DFT results

tetragonal MoO2(101)/face-centered cubic Au(111) junction
functional: r²SCAN+rVV10
work of interfacial separation: 1.29 J m⁻²
shortest interatomic distance across the interface: 2.59 angstrom

orthorhombic Rh2S3(001)/cubic BaSnO3(110) junction
functional: r²SCAN+rVV10
work of interfacial separation: 1.69 J m⁻²
shortest interatomic distance across the interface: 2.10 angstrom
interface dipole Δ: 0.709 eV